First-principles data

When the elementary step CCHCHCC* + * → CCHCHC* + C* on Ru(10-11) is calculated with rev-vdW-DF2, the C···C distance in the TS, breaking bond is 1.83 Å, the transition-state imaginary-mode wavenumber with immobile slab atoms, sign dropped is 357 1/cm, the total net Bader charge of the adsorbed species in the TS geometry is -1.46 e and the zero-point energy correction to the forward activation energy is -0.07 eV.
When CH<sub>2</sub>CH(ads) → CH<sub>2</sub>(ads) + CH(ads) on Ni(111) is calculated with rev-vdW-DF2, the C···C distance in the TS, breaking bond is 1.93 Å, the transition-state imaginary-mode wavenumber with immobile slab atoms, sign dropped is 466 1/cm, the total net Bader charge of the adsorbed species in the TS geometry is -0.64 e and the zero-point energy correction to the forward activation energy is -0.09 eV.
We ran rev-vdW-DF2 on the reaction CH2C(CH2)NCCHN* → CH2C(CH2)NC* + HCN* on Ni-terminated δ-Ni2Si(100) (axes b < a < c) and found that its C···C distance in the TS, breaking bond is 1.93 Å, its transition-state imaginary-mode wavenumber with immobile slab atoms, sign dropped is 347 1/cm, its total net Bader charge of the adsorbed species in the TS geometry is -0.86 e and its zero-point energy correction to the forward activation energy is -0.11 eV.
We ran rev-vdW-DF2 on the dissociation of an adsorbed C6 chain into CCCC* and C2* on the Al/Rh-terminated RhAl(110) surface (chain-C6: a chain of bare carbon atoms) and found that its C···C distance in the TS, breaking bond is 1.93 Å, its transition-state imaginary-mode wavenumber with immobile slab atoms, sign dropped is 515 1/cm, its total net Bader charge of the adsorbed species in the TS geometry is -2.56 e and its zero-point energy correction to the forward activation energy is -0.06 eV.